Computed values

## Sn5GaMn6Zr(0001) surface [P-6m2]
r²SCAN results
electron work function: 4.53 eV

## ThFe3Al2 [Cmmm]
r2SCAN+DMFT at 600 K with a fixed double counting results
smaller of the magnetic-ion shares of the valence and conduction band edge states in DMFT, taken as 0 when no gap exists or a wide band sets it: 0.00 %